First-principles data

Li<sub>2</sub>CsCl<sub>3</sub> (space group P-4m2)
functional: PBEsol
elastic constant C33: 28.23 GPa
elastic constant C44: 14.72 GPa
Poisson's ratio (Hill average): 0.298
longitudinal speed of sound in a polycrystal: 3.604 km/s
transverse speed of sound in a polycrystal: 1.932 km/s
elastic Debye temperature: 221.0 K

Si<sub>2</sub>H<sub>8</sub>N<sub>2</sub> (space group P2<sub>1</sub>/c), at p = 2 GPa
functional: r²SCAN+D3(BJ)
volume: 8.9 Å³/atom

TiNi2Sb (space group Fm-3m)
functional: LDA (VWN)
density of states within about 0.2 eV of the Fermi level: 0.559 states/eV per atom
mean Fermi velocity: 3.903 10⁵ m/s

AuCuY<sub>2</sub>Mg<sub>3</sub> (space group C2), C2 site ordering
functional: AM05
remark: doubtful: it includes the strain energy of another functional's geometry
energy relative to the Amm2 order: 4.904 meV/atom

ordered Sc<sub>0.2</sub>Al<sub>0.8</sub>N (space group Immm)
functional: PBEsol
bulk modulus: 247 GPa

NiLuLiSi (space group F-43m)
functional: MACE-MPA-0 (machine-learned potential)
longitudinal speed of sound in a polycrystal: 5.295 km/s
transverse speed of sound in a polycrystal: 3.055 km/s
elastic Debye temperature: 413.9 K

Sc4ZrAg (space group P4/mmm)
functional: HSE06
volume: 23.5 Å³/atom

LaKSSe (space group R3m)
functional: PBEsol+U+SOC
calculated band gap: 2.18 eV